First-principles data

WMnCo2 (Fm-3m) by r2SCAN meta-GGA -> mass density 11.69 g/cm3, energy of cohesion 5.23 eV per atom, N(E_F) 0.266 per eV per atom
CaMgBi (I4/mmm) by r2SCAN+rVV10 -> compression modulus 43 GPa
Hf3SiO8 (I-42m) by HSE06 hybrid DFT -> theoretical E_g (direct) 6.57 eV, theoretical band gap including spin-orbit coupling 6.31 eV
Mg2Zr5N8 (F222), He in an interstitial position (He_i) by r2SCAN meta-GGA -> He–host binding energy for a single guest atom -0.65 eV, partial atomic volume of a single added He atom 1.8 Å^3, change in total magnetization of the cell upon insertion of one He atom 0.00 Bohr magnetons
Sr4Cu(AsO4)3 (I-42d) by r2SCAN meta-GGA -> mass density 4.45 g/cm3, energy relative to competing phases 61 meV/atom, energy of cohesion 4.93 eV per atom
Ca3HgO2(O2)2 (C2) by HSEsol -> theoretical VBM–CBM gap 2.92 eV
Nb2InC MAX phase (P63/mmc) by r2SCAN meta-GGA -> formation energy -0.53 eV per atom
NiIr3 (I4/mmm) by r2SCAN meta-GGA -> G 176 GPa, tensile modulus 448 GPa
Ba2Sr2Ni8V8O31F (P1) by r2SCAN+U -> mass density 4.86 g/cm3, energy relative to competing phases 29 meV/atom
KTh2Te2Se(0001) surface (P-3m1) by r2SCAN meta-GGA -> E_surf 0.42 J m⁻²
In15BAs16 (I-43m) by HSEsol -> volume per atom 26.4 A^3/atom
PdAuRe2N4 (Pmma) by r2SCAN meta-GGA -> total magnetic moment per atom 0.00 μ_B/atom
Cu2ZnGe5P8 (P-4) by r2SCAN meta-GGA -> formation energy -0.17 eV per atom
Li7NiSn3 (R3m), (11-20) surface by r2SCAN meta-GGA (remark: on (11−20), next to Ni) -> transition-state energy E_TS for dissociative adsorption of H2 (r²SCAN) -0.43 eV, adsorption energy ΔE_ads of H2 dissociated into neighboring fragments, calculated with r2SCAN -0.77 eV
CaTa2O6 (Amm2) by r2SCAN meta-GGA -> total magnetic moment per atom 0.00 μ_B/atom
Dy6OsO12 (R-3) by HSE06 hybrid DFT (remark: 4f levels left out) -> theoretical VBM–CBM gap 1.36 eV